Simulation summary

At the DFT-HSE06 level, neutral antisite P on the Ga sublattice (site 3 of 5) in triclinic Ga₅AlPSb₅ (P1, no. 1) (24-atom supercell) shows a theoretical energy gap between occupied and unoccupied states of 0.159 eV.
At the mBEEF level, the neutral As self-interstitial in hexagonal ScAs (scandium monoarsenide) (P6₃/mmc, no. 194) (Sc-rich case, periodic cell with 32 atoms) (remark: doubtful: it includes the strain energy of another functional's geometry) shows a defect formation energy of 5.0 eV.
According to DFT-PBEsol, a (100)-oriented surface of tetragonal USbTe (P4/nmm, no. 129) (6.4 Å thick film) has an electronic density of states near the Fermi level (within about 0.2 eV) of 2.375 states/eV per atom, a spin polarization ratio near the Fermi energy of 98.62 % and a largest atomic spin magnetic moment of 2.305 μB.
At the DFT-PBEsol level, a (100)-oriented surface of tetragonal Rb₂NaHgF₆ (I4/m, no. 87) (12.3 Å thick film) shows a surface energy σ of 0.3 J m-2.
At the DFT-PBEsol level, a S substitutional on O (6-fold site) in cubic Ca₆SnO₈ (Fm-3m, no. 225) (on 1 of 16 sublattice sites) shows a substitution energy of 3.6 eV.
According to r2SCAN-L, tetragonal LaScPd₆ (P4/mmm, no. 123) has an electronic density of states near the Fermi level (within about 0.4 eV) of 0.439 states/eV per atom.
At the r2SCAN+SOC level, SrIrRh2Ga4 (R-3m) shows an electronic density of states near the Fermi level (within about 0.4 eV) of 0.377 states/eV per atom.
At the r2SCAN+SOC level, neutral antisite Al on the Ba sublattice in tetragonal BaAu₂GaAl (I-4m2, no. 119) (25-atom supercell) shows an electronic density of states near the Fermi level (within about 0.4 eV) of 0.436 states/eV per atom.
At the r2SCAN+rVV10 level, a two-dimensional (2D) nanosheet of monoclinic ordered ZrS₁.₅Se₀.₅ (C2/m, no. 12) (1 ML) shows an EA of 5.2 eV.
At the DFT-HSE06 level, the neutral Bi self-interstitial in rhombohedral PtPd₃Bi₈ (R-3, no. 148) (24-atom supercell) (remark: doubtful: the cells may differ in a second way, such as a distortion that only some of them made, so their differences needn't come from the stated change) shows an electronic density of states near the Fermi level (within about 0.4 eV) of 0.408 states/eV per atom.
According to BEEF-vdW, CdHgSeTe (Pmc21) (remark: doubtful: it includes the strain energy of another functional's geometry) has an E_f of -0.3 eV per atom.
At the rVV10 level, neutral antisite Mo on the Se sublattice in trigonal NbMoSeTe₃ (P3m1, no. 156) (24-atom simulation cell, with respect to the elemental phases) shows a defect formation energy of 4.2 eV.